{"formula": "α-cristobalite SiO2(101) with 4.9 single silanols per nm²", "case": "surface O atom (bonded to Si, and to Hf of the adsorbate; 0.4 Å below the adsorbate-free surface's top heavy atom) beside the adsorbed product of the step Hf-O-H* + SiCl4 → Hf-O-SiCl3* + HCl (earlier: HfCl4 binds at O-H and loses Cl as HCl, then H2O replaces the grafted group's Cl with OH, releasing HCl (three times)), coverage 0.61 per nm²", "xc": "PBEsol ΔSCF on r2SCAN+rVV10 geometries", "remark": "its lab check passed, but had no case like this; the product may have lower forms", "binding energy Eb of the oxygen 1s level with respect to the vacuum level of the surface without adsorbates (calibrated to one measured line) [eV]": 537.27, "binding energy offset of the oxygen 1s photoemission peak from the substrate's own peak [eV]": -0.67}
{"formula": "hydroxyl-covered monoclinic HfO2(-111) with OH densities of 2.3 nm⁻² (terminal) and 2.3 nm⁻² (bridging)", "case": "surface O atom (bonded to 3 Hf, and to Zr of the adsorbate; 1.3 Å below the adsorbate-free surface's top heavy atom) beside the adsorbed product of the step O-H* + Zr(NMe2)4 → O-Zr(NMe2)3* + HNMe2, adsorbed at an areal density of 0.76/nm²", "xc": "HSE06 ΔSCF on r2SCAN+rVV10 geometries", "remark": "its lab check passed, but had no case like this; the product may have lower forms", "binding energy Eb of the oxygen 1s level with respect to the vacuum level of the surface without adsorbates (calibrated to one measured line) [eV]": 535.11, "binding energy offset of the oxygen 1s photoemission peak from the substrate's own peak [eV]": -0.09}
{"formula": "amorphous Al2O3 with 7.2 OH groups/nm²", "case": "O atom (bonded to H and C; donating an H bond to O) of intact adsorbed HCOOH, adsorbed at an areal density of 0.90/nm²", "xc": "r2SCAN ΔSCF on r2SCAN+rVV10 geometries", "remark": "one small patch, and a learned potential made the glass; the surface is metastable, as it has a lower form; at best metastable, as a reacted form is lower; less sure, as electrons probably drifted into a level that the hole pulls down", "binding energy Eb of the oxygen 1s level with respect to the vacuum level of the surface without adsorbates (calibrated to one measured line) [eV]": 539.62, "binding energy offset of the oxygen 1s photoemission peak from the substrate's own peak [eV]": 3.59, "O 1s core-level shift from the substrate line (final-state part only) [eV]": 0.87}